[rev-vdW-DF2] triclinic Cd₃Br₄Cl₂ (P1̄, No. 2), -1.2% isotropic strain within the (100) plane: m_e* = 0.28 m₀
[PBE] InGaSe₂, 2D slab: m_e* = 0.16 m₀
[LDA] AlYO3 (P3m1): m_e* = 0.39 m₀
[r2SCAN] Ta2O5 (Pmm2): m_e* = 0.59 m₀
[WC] GaTe, sheet, +1.5% biaxial strain in its plane (remark: doubtful): m_e* = 0.11 m₀
[PBE] monoclinic Ge₂WO₅ (C2/m, No. 12) (remark: doubtful): m_e* = 0.96 m₀
[mBJ] rhombohedral LiTaN₂ (R3̄m, No. 166): m_e* = 0.81 m₀
[PBEsol] rhombohedral Sc₃GaN₄ (R3̄m, No. 166), +0.75% axial strain in the [112̄0] direction (remark: doubtful: the gap is so narrow that the bands may be inverted): m_e* = 0.36 m₀